| compound | system | functional | remark | outward E_kin of HfF3O after escape (estimate for 19.78 eV recoil) [eV] | outward E_kin of HfF3O after escape (estimate for 28.88 eV recoil) [eV] |
|---|---|---|---|---|---|
| rearranged form of amorphous HfO2 with F, then modified (O replaced by 2 F: 1.7 per nm²) | recoil ejection of HfF from the surface, HfF kicked collectively along the outward normal, 5 Hf–O + 2 Hf–F bonds to the surface, Hf depth 3.35 Å below the top atom, cell area 1.19 nm², 0 K | r2SCAN molecular dynamics | not checked against measurements; a learned potential made the glass | 1.65 | 9.71 |